{"compound": "gaseous SiMe2(SiMe3)", "system": "name: dimethyl(trimethylsilyl)silicon", "method": "ωB97X-D3(BJ)", "zero-point energy [eV]": 5.061}
{"compound": "gaseous dmae⁺", "system": "singlet, rearranged, cation of: 2-dimethylaminoethoxyl radical", "method": "ωB97X-D3(BJ)", "zero-point energy [eV]": 3.963}
{"compound": "gaseous Ru(CO)4(thf)", "system": "name: tetracarbonyl(tetrahydrofuran)ruthenium", "method": "ωB97X-D3(BJ)", "zero-point energy [eV]": 4.165}
{"compound": "gaseous Sn(iPr)(NMe2)3⁺", "system": "doublet, cation of: tris(dimethylamido)(isopropyl)tin", "method": "ωB97X-D3(BJ)", "zero-point energy [eV]": 9.251}
{"compound": "gaseous Sc(NH2)⁺", "system": "doublet, cation of: amidoscandium", "method": "ωB97X-D3(BJ)", "zero-point energy [eV]": 0.644}
{"compound": "gaseous Si(NMe2)3(OH)⁺", "system": "doublet, cation of: tris(dimethylamino)(hydroxy)silane", "method": "ωB97X-D3(BJ)", "zero-point energy [eV]": 7.197}
{"compound": "gaseous Rh(hfac)(CO)⁻", "system": "doublet, anion of: carbonyl(hexafluoroacetylacetonato)rhodium", "method": "ωB97X-D3(BJ)", "zero-point energy [eV]": 2.021}
{"compound": "gaseous TiOBr2⁺", "system": "doublet, cation of: dibromooxotitanium", "method": "ωB97X-D3(BJ)", "zero-point energy [eV]": 0.141}
{"compound": "gaseous PbOCl2⁺", "system": "doublet, cation of: dichlorooxolead", "method": "ωB97X-D3(BJ)", "zero-point energy [eV]": 0.105}
{"compound": "gaseous Zr(NMe2)3⁺", "system": "singlet, cation of: tris(dimethylamido)zirconium", "method": "ωB97X-D3(BJ)", "zero-point energy [eV]": 6.752}
{"compound": "gaseous Sb(iPr)Cl2⁺", "system": "doublet, cation of: dichloro(isopropyl)antimony", "method": "ωB97X-D3(BJ)", "zero-point energy [eV]": 2.587}
{"compound": "gaseous MoCp2(OH)2⁺", "system": "doublet, cation of: bis(cyclopentadienyl)dihydroxomolybdenum", "method": "ωB97X-D3(BJ)", "zero-point energy [eV]": 5.460}
{"compound": "gaseous RuO2F", "system": "name: fluorodioxoruthenium", "method": "ωB97X-D3(BJ)", "zero-point energy [eV]": 0.211}
{"compound": "gaseous SbF5", "system": "name: antimony pentafluoride", "method": "ωB97X-D3(BJ)", "zero-point energy [eV]": 0.315, "lowest harmonic vibrational frequency [cm^-1]": 96, "highest harmonic vibrational frequency [cm^-1]": 731}
{"compound": "gaseous MgH(OEt)⁻", "system": "doublet, anion of: ethoxohydridomagnesium", "method": "ωB97X-D3(BJ)", "zero-point energy [eV]": 1.991}
{"compound": "gaseous ReO2H", "system": "name: hydridodioxorhenium", "method": "ωB97X-D3(BJ)", "remark": "a ground state's spin is unsure", "zero-point energy [eV]": 0.332}
{"compound": "gaseous GaMe2(StBu)⁺", "system": "doublet, cation of: (tert-butanethiolato)dimethylgallium", "method": "ωB97X-D3(BJ)", "zero-point energy [eV]": 5.338}
{"compound": "gaseous Hf(NHMe)(OMe)3⁻", "system": "doublet, anion of: trimethoxo(methylamido)hafnium", "method": "ωB97X-D3(BJ)", "remark": "the ion is at best metastable", "zero-point energy [eV]": 4.790}
{"compound": "gaseous SbH2(iPr)", "system": "name: dihydrido(isopropyl)antimony", "method": "ωB97X-D3(BJ)", "zero-point energy [eV]": 2.939}
{"compound": "gaseous StBu⁻", "system": "singlet, anion of: tert-butanethiyl radical", "method": "ωB97X-D3(BJ)", "zero-point energy [eV]": 3.309}
{"compound": "gaseous BH3(thf)⁺", "system": "doublet, cation of: trihydrido(tetrahydrofuran)boron", "method": "ωB97X-D3(BJ)", "zero-point energy [eV]": 4.030}
{"compound": "gaseous BH(OH2)⁻", "system": "doublet, in loosely held pieces, anion of: aquahydridoboron", "method": "ωB97X-D3(BJ)", "remark": "more diffuse functions might bind the anion more", "zero-point energy [eV]": 0.626, "lowest harmonic vibrational frequency [cm^-1]": 59, "highest harmonic vibrational frequency [cm^-1]": 4283}
{"compound": "gaseous Ge(OH)2⁻", "system": "doublet, anion of: dihydroxogermanium", "method": "ωB97X-D3(BJ)", "zero-point energy [eV]": 0.687, "lowest harmonic vibrational frequency [cm^-1]": 54, "highest harmonic vibrational frequency [cm^-1]": 3861}
{"compound": "gaseous TiMeF2⁻", "system": "triplet, anion of: difluoro(methyl)titanium", "method": "ωB97X-D3(BJ)", "remark": "a ground state's spin is unsure", "zero-point energy [eV]": 0.987, "lowest harmonic vibrational frequency [cm^-1]": 55, "highest harmonic vibrational frequency [cm^-1]": 3040}
{"compound": "gaseous SiOI2", "system": "name: diiodooxosilicon", "method": "ωB97X-D3(BJ)", "zero-point energy [eV]": 0.162}
{"compound": "gaseous Al(C5Me5)", "system": "name: (pentamethylcyclopentadienyl)aluminium", "method": "ωB97X-D3(BJ)", "zero-point energy [eV]": 6.087}
{"compound": "gaseous BH3(py)⁺", "system": "doublet, cation of: trihydrido(pyridine)boron", "method": "ωB97X-D3(BJ)", "zero-point energy [eV]": 3.283}
{"compound": "gaseous TeO(OH)⁻", "system": "singlet, anion of: hydroxooxotellurium", "method": "ωB97X-D3(BJ)", "zero-point energy [eV]": 0.411}
{"compound": "gaseous GeMe3(OAc)", "system": "name: (acetato)trimethylgermane", "method": "ωB97X-D3(BJ)", "zero-point energy [eV]": 4.423}
{"compound": "gaseous IrCl(CO)3⁺", "system": "doublet, cation of: tricarbonylchloroiridium", "method": "ωB97X-D3(BJ)", "zero-point energy [eV]": 0.731, "lowest harmonic vibrational frequency [cm^-1]": 68, "highest harmonic vibrational frequency [cm^-1]": 2349}
{"compound": "gaseous YH2(NH2)⁺", "system": "doublet, rearranged, cation of: amidodihydridoyttrium", "method": "ωB97X-D3(BJ)", "zero-point energy [eV]": 1.148, "lowest harmonic vibrational frequency [cm^-1]": 76, "highest harmonic vibrational frequency [cm^-1]": 3550}
{"compound": "gaseous TaBr⁻", "system": "quartet, anion of: tantalum monobromide", "method": "ωB97X-D3(BJ)", "zero-point energy [eV]": 0.012, "ω_e [cm^-1]": 188}